Calculated properties

reaction IrH(PF$_3$)$_2$(g) + e⁻ → IrH(PF$_3$)(g) + PF$_3$⁺(g) + 2e⁻ by PBE0-D3(BJ)//ωB97X-D3(BJ) (remark: not checked against measurements) -> thermodynamic energy threshold E$_{thr}$ at 0 K 13.28 eV
gas-phase dissociative ionization e⁻ + Rh(hfac)(cod) → Rh(hfac)⁺ + cod + 2 e⁻, cod: 1,5-cyclooctadiene, hfac: hexafluoroacetylacetonato by ωB97M-V//ωB97X-D3(BJ) (remark: not checked against measurements) -> thermodynamic energy threshold E$_{thr}$ at 0 K 11.74 eV
reaction FeH(CO)$_4$(g) + e⁻ → FeH(CO)$_3$(g) + CO⁺(g) + 2e⁻ by r2SCAN-D4//ωB97X-D3(BJ) (remark: not checked against measurements) -> thermodynamic energy threshold E$_{thr}$ at 0 K 15.50 eV
the gas-phase dissociative electron attachment e⁻ + OtBu → Me2CO + CH3⁻, parent molecule: tert-butoxyl radical by r2SCAN-D4//ωB97X-D3(BJ) (remark: not checked against measurements) -> thermodynamic energy threshold E$_{thr}$ at 0 K 0.19 eV
gas-phase dissociative ionization e⁻ + Zn(OH)(iPr-amd) → Zn(iPr-amd) + OH⁺ + 2 e⁻, iPr-amd: N,N'-diisopropylacetamidinato by r2SCAN-D4//ωB97X-D3(BJ) (remark: not checked against measurements) -> thermodynamic energy threshold E$_{thr}$ at 0 K 17.14 eV
the gas-phase dissociative electron attachment e⁻ + LuCl3 → LuCl2⁻ + Cl by r2SCAN-D4//ωB97X-D3(BJ) (remark: not checked against measurements) -> thermodynamic energy threshold E$_{thr}$ at 0 K 3.76 eV
Cl-loss channel forming RuCl⁻ in DEA to gaseous RuCl$_2$ by CCSD(T)//ωB97X-D3(BJ) (remark: not checked against measurements) -> thermodynamic energy threshold E$_{thr}$ at 0 K 2.48 eV
inelastic electron–Mn2(CO)10 collision yielding the cation Mn(CO)5⁺ and the anion Mn(CO)5⁻ in the gas phase by ωB97M-V//ωB97X-D3(BJ) (remark: not checked against measurements) -> thermodynamic energy threshold E$_{thr}$ at 0 K 6.47 eV
the gas-phase dissociative electron attachment e⁻ + SbH2(SH) → SbH2 + SH⁻ by r2SCAN-D4//ωB97X-D3(BJ) (remark: not checked against measurements) -> thermodynamic energy threshold E$_{thr}$ at 0 K 0.24 eV
H-loss channel forming AlHBr⁻ in DEA to gaseous AlH$_2$Br by CCSD(T)//ωB97X-D3(BJ) (remark: not checked against measurements) -> thermodynamic energy threshold E$_{thr}$ at 0 K 1.81 eV
the gas-phase dissociative electron attachment e⁻ + RuCl(CO)3 → Ru(CO)3⁻ + Cl by ωB97M-V//ωB97X-D3(BJ) (remark: not checked against measurements; unsure, as CCSD(T) disagrees) -> thermodynamic energy threshold E$_{thr}$ at 0 K 2.09 eV
gas-phase dissociative ionization e⁻ + BMe(NEt2) → BMe + NEt2⁺ (rearranged) + 2 e⁻ by r2SCAN-D4//ωB97X-D3(BJ) (remark: not checked against measurements) -> thermodynamic energy threshold E$_{thr}$ at 0 K 9.54 eV